{"formula": "rock salt ScAs", "sg": "Fm-3m, no. 225", "xc": "the RPA on formation and cohesion (on r2SCAN's orbitals)", "RPA atomization energy per atom [eV/atom]": 4.85, "lab value": "cohesive energy 945 kJ/mol (heats of formation)"}